Calculated properties

HSE06 on r2SCAN+rVV10 geometries predicts that HfO$_2$, polar orthorhombic phase (Pca21) (clamped to the polar phase's (001) plane at -2% biaxial strain, in its own lowest orientation) (remark: not checked against measurements) has a highest occupied level relative to that of the polar Pca2_1 film, aligned at the anions of -0.08 eV and a conduction band edge relative to that of the polar Pca21 film, with levels aligned at the anions of -0.10 eV.